Calculated properties

Crystal & Symmetry & Method & Result & experiment \\
\hline
Na3HgF6 & R3 & r2SCAN meta-GGA & formation enthalpy -2.26 eV/atom & - \\
TaAl & Immm, No. 71 & r2SCAN meta-GGA & calculated Eg 0.00 eV & TaAl (phase not stated): band gap 0 eV (metallic, no gap) \\
MgZn2O3 & I-4m2, No. 119 & PET-OMat-S (machine-learned potential) & average κL at 300 K 31.07 W/m·K; 300 K lattice thermal conductivity (LTC) transverse to the c axis 34.14 W/m·K; orientation-averaged phonon thermal conductivity at 300 K for isotopically pure material 33.29 W/m·K & - \\
Sr2Li2AsPO8 & Amm2 & r2SCAN meta-GGA & volumetric mass density 3.684 g/cc; mean distance to the closest neighbouring atom 1.799 angstrom; lattice parameter along the a axis 6.769 angstrom; b lattice parameter 6.150 angstrom; cell parameter along the c axis 9.160 angstrom; average first-shell bond length around the Li site 2.098 angstrom & - \\